r2SCAN meta-GGA run on Nb3Ru [P4/mmm], (100) surface finished: surface energy per unit area = 2.43 J/m2
r2SCAN+rVV10 run on NaGaSe2 [I4/mcm] finished: bulk modulus = 34 GPa
r2SCAN meta-GGA run on Y2ScS4 [I4/mmm] finished: formation energy = -2.27 eV per atom
r2SCAN meta-GGA run on RhIrP [No. 216] finished: rigidity modulus = 101 GPa, Young modulus = 270 GPa
r2SCAN+rVV10 run on Er₂NiRhSb₂ [No. 115] (remark: 4f moments left out) finished: net magnetic moment μ = 0.00 μB per atom
r2SCAN+U+rVV10 run on Sr₅CuO₃(O₂)₃ [No. 13] finished: cell volume per atom = 14.5 Å³ per atom
r2SCAN meta-GGA run on Pd3Te2 [R32] finished: net magnetic moment μ = 0.00 μB per atom
r2SCAN meta-GGA run on La₃Mg₄Cd₄Hf₂Ta₃O₂₄(010) surface [No. 1] (remark: may be polar) finished: surface energy per unit area = 1.33 J/m2
r2SCAN meta-GGA run on CaNd2Os3Si9 [Fmm2], neutral Nd vacancy (remark: 4f moments left out) finished: net magnetic moment of the vacancy supercell relative to the pristine supercell = 0.00 Bohr magnetons
r2SCAN+rVV10 run on Ba8Ga3 [C2/m], (111) surface finished: E_vac − EF = 2.41 eV
HSE06 hybrid DFT run on ordered In₀.₅Ga₀.₅As [No. 33] finished: calculated E_gap = 0.90 eV; vs lab value: In0.5Ga0.5As (alloy): band gap 0.8 eV (polycrystal, 100 K, direct, n = 5e16 to 2.5e18 cm-3, photoconductivity)
r2SCAN meta-GGA run on Ca2DyTaO6 [Pc] (remark: 4f moments left out) finished: net magnetic moment μ = 0.00 μB per atom
r2SCAN meta-GGA run on Ti₇In₂SnB₆N₂ [No. 156] finished: area-weighted mean surface energy from the Wulff construction = 1.13 J/m2, relative area of the most exposed facet family in the Wulff construction = 64 %, flatness of the minimum-surface-energy crystal shape = 3.68, degree of elongation of the equilibrium particle shape = 1, sphericity of the Wulff shape = 0.70, 5 nm particle formation energy = -0.913 eV per atom
r2SCAN meta-GGA run on TiW4C5 [P-6m2], (10-12) surface finished: surface energy per unit area = 3.61 J/m2
DFT-LDA run on Sc₄Zr₂Cu₈Be₁₂Zn₃ [No. 139] finished: average vacancy-set energy = 1.84 eV
r2SCAN meta-GGA run on LiSn₄Se₈ [No. 12] finished: formation energy = -0.53 eV per atom
r2SCAN meta-GGA run on Hf₅Al₃C [No. 193] finished: D_calc = 10.09 g/cc, ΔE vs. competing phases = 71 meV atom⁻¹, E_coh per atom = 6.10 eV per atom, density of states at the Fermi level = 0.67 per eV per atom
r2SCAN meta-GGA run on Ga₄Al₁₂GeAs₁₅(101̄1) surface [No. 160] (remark: on the Al4GeAs3 side of (10−11), with the saddle 0.47 eV below the gas) finished: r2SCAN E_act for surface dissociation of NH₃ (gas-phase initial state) = 0.00 eV
r2SCANh run on Y₂Mo₃N₆ [No. 193] finished: net magnetic moment μ = 0.00 μB per atom
r2SCAN+rVV10 run on AcO [No. 160] finished: D_calc = 8.78 g/cc, E_coh per atom = 6.34 eV per atom, density of states at the Fermi level = 0.192 per eV per atom
the study of a defect (r2SCAN, against HSE06's band edges) run on ZnAl2TiN4 [Pc], Ni on Ti's site finished: defect formation energy (DFE) with EF at the center of the band gap, under defect-favoring growth conditions = 3.36 eV
r2SCAN meta-GGA run on CsBaPtAu2 [Cmcm], (010) surface finished: E_vac − EF = 1.40 eV
HSE06 hybrid DFT run on Be₃ScN₃ [No. 148] finished: calculated E_gap = 3.21 eV
r2SCAN meta-GGA run on Ti₇W₆O₃₀ [No. 143] finished: cell volume per atom = 12.3 Å³ per atom